Simulation summary

compound; symmetry; functional; remark; formation energy [eV per atom]
MnFeNi2; Pmmm; PET-OMat-S (machine-learned potential); "not the ground state; doubtful: it relaxed to a cell whose proportions differ from the given one's by over 8%"; -0.03
LaInPo₂; Amm2, no. 38; vdW-DF; -; -0.93
Mg₄Nb₄Fe₃RuNi₄; P4̄3m, no. 215; DFT (PBEsol); -; -0.05
β-B₃Si; -; HSE06 hybrid DFT; -; -0.04
CaMg₃B₁₆; Pm, no. 6; DFT (PBEsol); -; -0.18
ScNbSi; P4/nmm; DFT (PBEsol); -; -0.69
InSb₃S₂Te₄; P1, no. 1; r²SCAN+D3(BJ); -; -0.23
TaNb2Al; P4/mmm; r²SCAN+SOC; -; -0.20